PET-OMat-S (machine-learned potential) gives Cu3AgP4Se4 in No. 6 an E_form of -0.1 eV atom⁻¹. DFT-r2SCAN predicts that Sr2ZnPAs in Cmc21 has a hole eff. mass (directional harmonic avg.) of 0.349 mₑ, a G_H of 29.52 GPa, a Young's modulus E in the Hill approximation of 73.78 GPa, a Voigt-Reuss-Hill Poisson ratio ν_VRH of 0.249 and a longitudinal sound speed in the polycrystalline material of 4.492 km s⁻¹. r2SCAN+D3(BJ) predicts that a neutral Zn vacancy (site 2 of 5) in Cd2Zn5S6Se in R3m (42-atom cell, from the pure elements) has a formation energy E_f of 4.5 eV. DFT-PBEsol gives the (10-10) surface of La3IrSn3Ge2 in P-62m (6.6 Å film) an E_surf of 0.7 J/m². DFT-r2SCAN gives the (010) surface plane of Cd4SSe3 in No. 12 (7.9 Å film) an EA of 4.8 eV. DFT (LDA) predicts that the (100) surface plane of UAsTe in No. 129 (4.1 Å film) has a workfunction of 5.1 eV. DFT-r2SCAN predicts that a neutral indium-on-aluminum antisite defect (In_Al) (site 2 of 2) in In2Ga3Al2Sb7 in No. 44 (28-atom cell, from the pure elements) has a formation energy E_f of 0.1 eV. HSE12s gives the (010) surface plane of MgRhSi2 in No. 63 (13.4 Å film) (remark: doubtful: it includes the strain energy of another functional's geometry) an E_surf of 1.3 J/m².